Simulation summary

IrPt5Pd4Si5 (space group C2), close pair
functional: r²SCAN
remark: doubtful: the cells may differ in a second way, such as a distortion that only some of them made, so their differences needn't come from the stated change
defect pairing energy (negative when pairing is favourable): -0.071 eV

Al5Ga2P2Sb6Si (space group P1), far pair
functional: r²SCAN
remark: doubtful: the reference from which the result counts may be unsound
defect pairing energy (negative when pairing is favourable): -0.145 eV

LaY5Ta2O14 (space group C2/m), far pair
functional: r²SCAN
defect pairing energy (negative when pairing is favourable): -0.031 eV

Bi2Fe4SO8 (space group Pm), middle pair
functional: PBEsol
remark: not the ground state; doubtful
defect pairing energy (negative when pairing is favourable): -2.094 eV

strontium tantalum oxide Sr7TaO8 (space group Fmm2), close pair
functional: WC
remark: doubtful: it includes the strain energy of another functional's geometry
defect pairing energy (negative when pairing is favourable): -0.741 eV

niobium gallium selenide NbGa5Se9 (space group P1), far pair
functional: MACE-MPA-0+D3(BJ) (machine-learned potential)
defect pairing energy (negative when pairing is favourable): 0.335 eV

scandium silver oxide ScAg5O9 (space group P1), close pair
functional: BEEF-vdW
remark: doubtful: it includes the strain energy of another functional's geometry
defect pairing energy (negative when pairing is favourable): -0.200 eV

Br13Cu3Li12Se2 (space group Cm), far pair
functional: r²SCAN
remark: doubtful: the reference from which the result counts may be unsound
defect pairing energy (negative when pairing is favourable): 1.968 eV

K3Na3Pt3SbTe5 (space group Cm), close pair
functional: TM
remark: doubtful: it includes the strain energy of another functional's geometry
defect pairing energy (negative when pairing is favourable): -0.209 eV

ordered Hf0.25Ti1.75ZnN (space group C2/m), close pair
functional: OFR2
remark: doubtful: it includes the strain energy of another functional's geometry
defect pairing energy (negative when pairing is favourable): -0.038 eV

In7GeN6As2 (space group P1), close pair
functional: r2SCAN+D3(BJ)
remark: doubtful
defect pairing energy (negative when pairing is favourable): -0.180 eV

nickel silver boride Ni7AgB4 (space group Imma), middle pair
functional: HSE06
remark: doubtful: it includes the strain energy of another functional's geometry
defect pairing energy (negative when pairing is favourable): -0.222 eV

Al9Ga12Ge2P19 (space group P1), close pair
functional: r2SCAN+rVV10
remark: doubtful: it includes the strain energy of another functional's geometry
defect pairing energy (negative when pairing is favourable): -0.082 eV

Rh-Ir-Pt compound Rh15Ir2Pt19 (space group Cm), close pair
functional: PET-OMat-S (machine-learned potential)
defect pairing energy (negative when pairing is favourable): -0.096 eV

Ca4O13STa4 (space group Pmma), far pair
functional: r²SCAN
defect pairing energy (negative when pairing is favourable): 0.414 eV

Au-Ag-Zn-Ni compound Au6Ag15Zn10Ni2 (space group Cm), close pair
functional: vdW-DF2
remark: doubtful: it includes the strain energy of another functional's geometry
defect pairing energy (negative when pairing is favourable): 0.328 eV

niobium aluminum boride Nb7AlB6 (space group P-1), close pair
functional: HSE06
remark: doubtful: it includes the strain energy of another functional's geometry
defect pairing energy (negative when pairing is favourable): -0.133 eV

Ca2Rh2In7Sn (space group Pmm2), middle pair
functional: PBEsol
remark: doubtful: the cell, or its vacuum, may be too small for this result
defect pairing energy (negative when pairing is favourable): 0.126 eV

CaLa13Zr2 (space group P4/mmm), far pair
functional: PET-OMAD-S (machine-learned potential)
defect pairing energy (negative when pairing is favourable): 0.108 eV

O7PSn2Sr4 (space group Cm), close pair
functional: SevenNet-0 (machine-learned potential)
defect pairing energy (negative when pairing is favourable): -2.613 eV

WV2O5N (space group Cmm2), close pair
functional: PET-OMat-S (machine-learned potential)
defect pairing energy (negative when pairing is favourable): -0.097 eV

Mo-Mg-Al compound Mo4MgAl19 (space group P1), middle pair
functional: HSE03
remark: doubtful: it includes the strain energy of another functional's geometry
defect pairing energy (negative when pairing is favourable): 0.193 eV

Pd-Pt-Al compound Pd9PtAl4 (space group P1), far pair
functional: r²SCAN
remark: doubtful: the reference from which the result counts may be unsound
defect pairing energy (negative when pairing is favourable): 0.173 eV

IMo2SSe6Ta2 (space group Pm), close pair
functional: LDA
remark: doubtful: it includes the strain energy of another functional's geometry
defect pairing energy (negative when pairing is favourable): 0.198 eV

scandium molybdenum nitride Sc7MoN8 (space group P4/mmm), far pair
functional: MACE-MPA-0 (machine-learned potential)
defect pairing energy (negative when pairing is favourable): 0.312 eV

ordered Si0.5Ge8.5C (space group Cm), middle pair
functional: GFN1-xTB (tight binding)
remark: doubtful: it includes the strain energy of another functional's geometry
defect pairing energy (negative when pairing is favourable): -1.116 eV

Cu4Hg2ISn2Te7 (space group P1), close pair
functional: LDA
remark: doubtful: it includes the strain energy of another functional's geometry
defect pairing energy (negative when pairing is favourable): -0.058 eV

CdS2Se10Zn11 (space group R3), far pair
functional: PBEsol
remark: doubtful: the reference from which the result counts may be unsound
defect pairing energy (negative when pairing is favourable): 0.044 eV

scandium tantalum germanide Sc10TaGe5 (space group Amm2), middle pair
functional: HISS
remark: doubtful: it includes the strain energy of another functional's geometry
defect pairing energy (negative when pairing is favourable): -0.009 eV

magnesium palladium carbide Mg7PdC4 (space group Amm2), middle pair
functional: MS1
defect pairing energy (negative when pairing is favourable): -0.700 eV

Ge7SbSSe6Te (space group P1), middle pair
functional: TM
remark: doubtful: it includes the strain energy of another functional's geometry
defect pairing energy (negative when pairing is favourable): -0.058 eV

aluminum rhodium oxide Al11RhO18 (space group P-1), far pair
functional: r²SCAN
defect pairing energy (negative when pairing is favourable): -0.061 eV